First-principles data

Task: estimate the a photodiode's simulation (drift-diffusion, with HSE06's gap and AMSET on r2SCAN's bands) result for Na2HgSnSe4 in I-4, No. 82 (wavelength: 470, thickness: 500, diameter: 20, bias: 1.2, gap: HSE06, bands: semilocal).
Answer: quantum efficiency η at λ = 470 nm 99 % and saturation photocurrent density 2847.1 A/cm²